First-principles data

Compound	Space group	Method	Result
Cs2Na2HfTe4	C222	PET-OMat-S (machine-learned potential)	formation energy -1.01 eV per atom
FrAgF5	C2/m, #12	DFT-PBEsol	elastic Debye temperature 153.0 K